Simulation summary

crystal & method & result \\
\hline
exchange reaction RuH2F3(g) + AlH3(g) → RuH3F2(g) + AlH2F(g) & ωB97X-D3(BJ) & reacting Al-H bond distance in reactant 2 1.59 angstrom; BO_Mayer(Al–H) of the reacting bond in reactant 2 0.95; net atomic charge of Al in the second reactant from Hirshfeld analysis 0.49 e \\
the gas-phase protolysis AlH(CH3)2 + CH3CH(CH3)OH → Al(CH3CH(CH3)O)(CH3)2 + H2 & ωB97X-D3(BJ) & reacting Al-H bond length in reactant 1 1.59 angstrom; Mayer bond order in reactant 1 of the Al–H bond involved in the reaction 0.94; Hirshfeld charge of Al in the first reactant 0.55 e; reacting H-O bond distance in reactant 2 0.96 angstrom; BO_Mayer(H–O) of the reacting bond in reactant 2 0.98 \\